Ga3P2As (P-4m2) / PBE+D3(BJ) / computed width of the largest electronic gap close to EF: 1.417 eV / computed occupied-unoccupied gap: 1.417 eV
diaspore (HAlO2) / HSE06 / computed band gap Eg: 7.4 eV
Sc3In2AlN6 (C2/m), (100) surface plane, 14.3 Å thick / PET-MAD-S 1.6 (machine-learned potential) / surface formation energy: 2.2 J/m²
La2Ni8AlGa (P-6m2) / PET-OMat-S (machine-learned potential) / incompressibility: 125 GPa
HfThSi2O8 (I-4m2), F_O defect (site 1 of 2), 1/24 substitution / r²SCAN+D3(BJ) / cell spin magnetic moment: 1 Bohr magnetons / highest spin moment of any atom: 0.233 Bohr magnetons
hexagonal diamond elemental silicon (P63/mmc), (11-20) surface plane, 3.8 Å thick hydrogen-passivated film / PBE / ionisation energy: 5.7 eV
Li2Ca (Fd-3m), H_i^0 defect, 24-atom simulation cell, Li-rich chemical potentials / r²SCAN+D3(BJ) (remark: doubtful: it includes the strain energy of another functional's geometry) / E_f: -0.6 eV
Ga2PAs (P-4m2), (100) surface plane, 13.7 Å thick / HSE06@PBE / computed lowest direct band-gap energy E_dir: 1.857 eV [lab value: GaP0.5As0.5 (alloy, F-43m): smallest direct gap = 2.04 eV (polycrystal, 1e+17 carriers per cm³, 300 K, electroreflectance)]
GaInP2 (C2/m), Se_P defect, 1/18 substitution / r²SCAN / mean density of states in a window of roughly ±0.4 eV centred on EF: 0.396 states/eV per atom
HfZrSe2Te2 (P2/m) / rev-vdW-DF2 (remark: doubtful: it includes the strain energy of another functional's geometry) / heat of formation: -1.2 eV/atom
ZrAs2 (Pnma), (001) surface, 13.5 Å film / PBE / computed band gap Eg: 0.0 eV
TiSnS4 (Imma), (110) surface, 10.2 Å film / PBE / average nearest-neighbor distance ⟨dNN⟩: 2.396 Å / slab thickness between the outermost nuclei: 8.440 Å / minimum atomic pair distance r_min: 2.290 Å
Pd4ZrSi (P-6) / r²SCAN / mean density of states in a window of roughly ±0.4 eV centred on EF: 0.382 states/eV per atom
TiSi2O6 (C222), V_Si^0 defect, 36-atom cell, chemical potentials of the pure elements / SevenNet-l3i5 (machine-learned potential) / E_f: 13.2 eV
HfTiS2Se2 (P2/m), sheet, 3 layers / PBE+D3(BJ) / average nearest-neighbor distance ⟨dNN⟩: 2.494 Å / geometric thickness (center to center of the outermost atoms): 14.91 Å / average interlayer distance d: 5.859 Å
wurtzite carborundum, (10-10) surface plane, 13.4 Å thick hydrogen-passivated film / PBEsol+D3(BJ) / EA: 2.4 eV